Computed values

crystal, symmetry, system, functional, a-axis length [Å], c-axis lattice parameter [Å], "⟨d_NN⟩ (dopant site, 5-fold coordination) [Å]", ΔV_atom/V_atom [%]
tetragonal YMn2Si2, "I4/mmm, tetragonal", "Ga dopant on a Si site, 10% Ga", PBEsol, 3.852, 10.29, 2.427, 1.008